With HSE06, we obtain for Ti at the Hf position (Ti_Hf) in HfSiO4 (I4_1/amd) (spin magnetic moments of 0 and 1 μB in charge states 0 and -1, respectively) a transition level above valence band (0/-1) of 3.78 eV and a transition level below conduction band (0/-1) of 3.46 eV.
Calculations on P at the N position (P_N) in sinoite (Si2ON2) with r²SCAN with HSE06 band edges (remark: the host's gap may be too narrow) yield a transition level above valence band (+1/0) of 0.93 eV and a transition level below conduction band (+1/0) of 5.69 eV.